## CaNi5Al7 [C2], Ga substituting for Al (next to 6 Al and 4 Ni), 1 in 14
MACE-MPA-0 (machine-learned potential) results
energy of substitution: 0.14 eV